Calculated properties

Crystal  Space group  Method  Formation energy [eV atom⁻¹]
RbPdPuS3  P2_1/m, no. 11  r2SCAN+rVV10  -1.38